First-principles data

| Formula | Symmetry | Case | Method | Remark | Result |
|---|---|---|---|---|---|
| ferroelectric orthorhombic hafnium dioxide | - | Sc$_{\mathrm{Hf}}$–V$_{\mathrm{O}}$ center, charge +2, spin 1/2, on the O site with 3 Hf at a mean 2.10 Å, about C1 symmetry, nucleus: O with 4 Hf at 2.14 to 2.21 Å, 2.69 Å from the atom with the most spin | PBEsol on HSE06 geometries | the electron may be partly the host's own | isotropic ¹⁷O hyperfine constant A$_{iso}$ 0.20 MHz; axial component of the ¹⁷O hyperfine tensor, (A∥ − A$_{iso}$)/2 -3.25 MHz; ¹⁷O C$_{Q}$ -1.68 MHz; site spin magnetisation (Voronoi-cell integration) 0.018 electrons |
| monoclinic zirconium oxide | #14 | Si$_{\mathrm{Zr}}$–Si$_{\mathrm{Zr}}$ center, charge +1, spin 1/2, about C1 symmetry, nucleus: O with 1 O at 2.13 Å and 3 Zr at 2.16 to 2.21 Å, with the most spin | r²SCAN on HSE06 geometries | in a test radical the isotropic part was over 25% off the all-electron value | isotropic ¹⁷O hyperfine constant A$_{iso}$ -105 MHz; axial component of the ¹⁷O hyperfine tensor, (A∥ − A$_{iso}$)/2 -90.1 MHz |
| α-aluminium oxide | - | Ge$_{\mathrm{Al}}$–Si$_{\mathrm{Al}}$ center, charge -1, spin 1/2, about C3 symmetry, nucleus: O with 3 Al at 1.80 to 1.87 Å and 1 Ge at 2.04 Å, 2.04 Å from the atom with the most spin, mean of 3 alike | PBEsol on HSE06 geometries | this charge is never the stable one | isotropic ¹⁷O hyperfine constant A$_{iso}$ 5.15 MHz; axial component of the ¹⁷O hyperfine tensor, (A∥ − A$_{iso}$)/2 -3.60 MHz; ¹⁷O C$_{Q}$ -2.15 MHz; site spin magnetisation (Voronoi-cell integration) 0.026 electrons |